DFT results

Ir monomer on Pt(100) by r²SCAN+rVV10 (remark: functionals disagree on its spin) => nearest-neighbour distance to Pt at the saddle point for the most facile hop 2.38 Å, zTS − z_top(clean) for the lowest-barrier hop 1.83 Å, atoms-in-molecules (AIM) charge at the saddle point of the minimum-barrier hop 0.13 e, absolute Hirshfeld spin moment of the adatom at the saddle point of the easiest hop 1.76 μ_B